First-principles data

compound & space group & experiment & functional & electron effective mass [electron masses] \\
\hline
2H-tungsten diselenide & - & - & r2SCAN+rVV10 & 0.52 \\
Eu3CmV4O16 & C222 & - & DFT (r2SCAN) & 47.00 \\
SrCd2Sb2 & P-3m1, trigonal & - & r2SCAN+rVV10 & 0.14 \\
Ba2CaCrO6 & Fm-3m & - & DFT (r2SCAN) & 1.20 \\
SrCPH6I3 & Pm, monoclinic & - & DFT (r2SCAN) & 0.56 \\
C10H14N2O4Se & P21 & - & r2SCAN+rVV10 & 4.30 \\
GeAs4Te7 & P-3m1, trigonal & - & r2SCAN+rVV10 & 0.13 \\
SrHI2 & C2/m & - & r2SCAN+rVV10 & 0.74 \\
KNiScCl6 & P312, trigonal & - & r2SCAN+U+rVV10 & 17.00 \\
CsVH2Br8 & P-1 & - & r2SCAN+rVV10 & 4.70 \\
Y2W2O9 & P-1 & - & DFT (r2SCAN) & 5.00 \\
Zn4MnS5 & P3m1, trigonal & - & DFT (r2SCAN) & 3.10 \\
CdS (cadmium sulfide) & R3m, rhombohedral & CdS (P63mc): electron mass = 0.2 m_e (at Γ) & r2SCAN+rVV10 & 0.17 \\
RhAt3 & C2/m & - & r2SCAN+rVV10 & 0.70 \\
Ba3Bi(BO3)3 & R-3, rhombohedral & - & DFT (r2SCAN) & 2.60 \\
Ag3(SeO4)F & P-43m, cubic & - & DFT (r2SCAN) & 0.35 \\
NaC10NF14 & P-1, triclinic & - & r2SCAN+rVV10 & 1.20 \\
La2IrO6 & P2_1/c, monoclinic & - & DFT (r2SCAN) & 3.60 \\
K3Bi3ZrS8 & R-3m, rhombohedral & - & r2SCAN+rVV10 & 0.45 \\
Rb11O5Br & C2/m, monoclinic & - & r2SCAN+rVV10 & 0.45 \\
AgMnPO4 (silver manganese phosphate) & P-1, triclinic & - & r2SCAN+U & 0.54 \\
C24H8O6 & P2_1/c, monoclinic & - & r2SCAN+rVV10 & 1.80 \\
Mn15O28 & P-1, triclinic & - & r2SCAN+U & 2.40 \\
Pb2TiO(AsO4)2 & P2_1/c, monoclinic & - & DFT (r2SCAN) & 3.10 \\
Sr2LaGaO5 & Fmmm, orthorhombic & - & DFT (r2SCAN) & 2.30 \\
Li3Mg2SbO6 & C2/m, monoclinic & - & DFT (r2SCAN) & 0.56 \\
AlPSe4 & P222, orthorhombic & - & r2SCAN+rVV10 & 1.90 \\
RbHoSeS & R3m, rhombohedral & - & r2SCAN+rVV10 & 0.52 \\
RbK4Pu3O12 & Im-3m, cubic & - & DFT (r2SCAN) & 2.00 \\
C11H9NO4 & P-1, triclinic & - & r2SCAN+rVV10 & 2.80 \\
C16H14BrCuN2O & P-1 & - & r2SCAN+rVV10 & 5.20 \\
CdSO3 & R-3 & - & DFT (r2SCAN) & 0.69 \\